Calculated properties

SevenNet-l3i5 (machine-learned potential) predicts that Ca4ZnSe5 (I-4m2) has a volume of 33 Å³ per atom. PBEsol predicts that rhombohedral ordered Cd0.5Hg0.5S0.5Te0.5 (R3m) (-2.4% biaxial strain in the (10-10) plane) (remark: without LO-TO splitting) has a top optical phonon of 287 cm⁻¹. SevenNet-0 (machine-learned potential) predicts that tetragonal K2MgGeSe4 (I-42m) has a bulk modulus of 18 GPa. HSE06 gives trigonal RuAu (P-3m1) a volume of 15 Å³ per atom.